Computed values

## monoclinic arsenic(III) selenide, titanium-for-arsenic substitution, Wyckoff position 4e, coordinated by 3 Se at 2.42 Å on average
r2SCAN+rVV10 results
remark: this charge state isn't settled
shortest Ti–Se bond length, q = +1: 2.36 angstrom
titanium displacement from the lattice site in the +1 charge state: 0.49 angstrom
shortest Ti–Se bond length, q = 0: 2.42 angstrom
titanium displacement from the lattice site in the 0 charge state: 0.41 angstrom
shortest Ti–Se bond length, q = -2: 2.44 angstrom
titanium displacement from the lattice site in the -2 charge state: 0.63 angstrom